Computed values

According to HSE06 on r2SCAN geometries, a Ga atom (neighbours O at 1.85, 1.85 and 1.89 Å; nearest metal Ga at 2.82 Å; 1.41 Å from the defect) with the most spin in its sphere at an O vacancy with one H 2.9 Å away (charge 0; as H on metal; the missing O was bonded to 3 Ga; the metals nearest to the vacant site are Ga at 1.4 Å, Ga at 1.8 Å, Ga at 2.6 Å, Ga at 3.4 Å and Ga at 3.5 Å) in amorphous Ga2O3 (remark: not checked against measurements; a learned potential made the glass; this method's Ga and In couplings were 30 to 70% too small in two measured radicals; the isotropic part lacks core polarization; this form is never the stable one in HSE06) has an isotropic hyperfine coupling a_iso of gallium-69 of 2190 MHz, a principal ⁶⁹Ga hyperfine coupling constant of smallest magnitude of 2117 MHz, a principal ⁶⁹Ga hyperfine coupling constant of intermediate magnitude of 2122 MHz and a principal value of A(⁶⁹Ga) with the largest magnitude of 2332 MHz.
According to LAK on r2SCAN geometries, a Ga atom (neighbours O at 1.88, 1.92, 1.99 and 2.00 Å; nearest metal Ga at 2.91 Å; 1.65 Å from the defect) with the most spin in its sphere at an O vacancy (charge +1; the missing O was bonded to 2 Ga and 1 Zn; nearest metals Ga at 1.6 Å, Zn at 1.8 Å, Ga at 3.1 Å, Zn at 3.3 Å and Ga at 3.5 Å) in amorphous Ga-Zn oxide (Ga:Zn = 2:1) (remark: not checked against measurements; a learned potential made the glass; the isotropic part lacks core polarization; this form is never the stable one in HSE06) has an isotropic hyperfine coupling a_iso of gallium-69 of 2251 MHz, a principal ⁶⁹Ga hyperfine coupling constant of smallest magnitude of 2195 MHz, a principal ⁶⁹Ga hyperfine coupling constant of intermediate magnitude of 2199 MHz and a principal value of A(⁶⁹Ga) with the largest magnitude of 2359 MHz.
At the r²SCAN level, a Ga atom (neighbours O at 1.86, 1.93 and 1.99 Å; nearest metal Ga at 2.94 Å; 3.07 Å from the defect) with the most spin in its sphere at an O vacancy holding one H (charge 0; as H on metal; the missing O was bonded to 2 Ga and 1 Zn; nearest metals Ga at 1.6 Å, Zn at 2.1 Å, Ga at 2.8 Å, Ga at 3.1 Å and Ga at 3.2 Å) in amorphous gallium zinc oxide with an atomic Ga:Zn ratio of 5:1 (remark: not checked against measurements; a learned potential made the glass; this method's Ga and In couplings were 30 to 70% too small in two measured radicals; the isotropic part lacks core polarization; this form is never the stable one in HSE06) shows an isotropic hyperfine coupling a_iso of gallium-69 of 3870 MHz, a principal ⁶⁹Ga hyperfine coupling constant of smallest magnitude of 3810 MHz, a principal ⁶⁹Ga hyperfine coupling constant of intermediate magnitude of 3813 MHz and a principal value of A(⁶⁹Ga) with the largest magnitude of 3986 MHz.
According to r²SCAN, a Ga atom (neighbours O at 1.84, 1.90 and 1.91 Å; nearest metal In at 3.03 Å; 1.87 Å from the defect) with the most spin in its sphere at an O vacancy with one H 2.2 Å away (charge 0; as H on metal; the missing O was bonded to 2 In and 1 Ga; the metals nearest to the vacant site are In at 1.7 Å, Ga at 1.9 Å, In at 2.9 Å, Zn at 3.2 Å and In at 3.4 Å) in a-InGaZnO (In:Ga:Zn = 3:1:1) (remark: not checked against measurements; a learned potential made the glass; it may ionize in a larger cell; this method's Ga and In couplings were 30 to 70% too small in two measured radicals; the isotropic part lacks core polarization; this form is never the stable one in HSE06) has an isotropic hyperfine coupling a_iso of gallium-69 of 1154 MHz, a principal ⁶⁹Ga hyperfine coupling constant of smallest magnitude of 1109 MHz, a principal ⁶⁹Ga hyperfine coupling constant of intermediate magnitude of 1111 MHz and a principal value of A(⁶⁹Ga) with the largest magnitude of 1242 MHz.
According to r²SCAN, the metal with the most spin at an O vacancy (charge +1) in amorphous gallium zinc oxide with an atomic Ga:Zn ratio of 1:2 (remark: not checked against measurements; a learned potential made the glass; this method's Ga and In couplings were 30 to 70% too small in two measured radicals; the isotropic part lacks core polarization; such forms are almost never the stable ones; some sites may ionize in a larger cell) has an A_iso(⁶⁹Ga), averaged over 21 sites where that is Ga of 1699 MHz, a minimum Fermi contact coupling A_iso of ⁶⁹Ga over the 21 sites where that is Ga of 792 MHz, a highest isotropic ⁶⁹Ga hyperfine coupling constant among 21 sites where that is Ga of 3578 MHz, a 1σ dispersion of A_iso(⁶⁹Ga) among 21 sites where that is Ga of 649 MHz and an isotropic ⁶⁹Ga hyperfine coupling (mean over the 16 sites where it's bonded to 3 O) of 1666 MHz.
According to HSE06 on r2SCAN geometries, a Ga atom (neighbours O at 1.82 and 1.83 Å; H at 1.72 Å; nearest metal In at 3.02 Å; 1.72 Å from the defect) with the most spin in its sphere at an O vacancy holding one H (charge 0; as H on metal; the missing O was bonded to 3 In; nearest metals Ga at 2.0 Å, In at 2.3 Å, In at 2.3 Å, In at 2.6 Å and In at 3.7 Å) in a-InGaZnO (In:Ga:Zn = 4:1:1) (remark: not checked against measurements; a learned potential made the glass; the structure isn't a minimum in HSE06; it may ionize in a larger cell; this method's Ga and In couplings were 30 to 70% too small in two measured radicals; the isotropic part lacks core polarization; this form is never the stable one in HSE06) has an isotropic hyperfine coupling a_iso of gallium-69 of 2098 MHz, a principal ⁶⁹Ga hyperfine coupling constant of smallest magnitude of 2021 MHz, a principal ⁶⁹Ga hyperfine coupling constant of intermediate magnitude of 2027 MHz and a principal value of A(⁶⁹Ga) with the largest magnitude of 2246 MHz.
According to LAK on r2SCAN geometries, a Ga atom (neighbours O at 1.81, 1.86, 1.87 and 1.89 Å; nearest metal Zn at 2.94 Å; 4.55 Å from the defect) at an O vacancy holding one H (charge 0; as H on metal; the missing O was bonded to 2 In and 1 Zn; nearest metals In at 2.1 Å, Zn at 2.5 Å, In at 2.5 Å, Zn at 2.6 Å and Zn at 3.7 Å) in low-density a-InGaZnO₄ model with ρ = 4.75 g·cm⁻³ (remark: not checked against measurements; a learned potential made the glass; the isotropic part lacks core polarization; this form is never the stable one in HSE06) has an isotropic hyperfine coupling a_iso of gallium-69 of 78.2 MHz, a principal ⁶⁹Ga hyperfine coupling constant of smallest magnitude of 73.7 MHz, a principal ⁶⁹Ga hyperfine coupling constant of intermediate magnitude of 74.1 MHz and a principal value of A(⁶⁹Ga) with the largest magnitude of 86.9 MHz.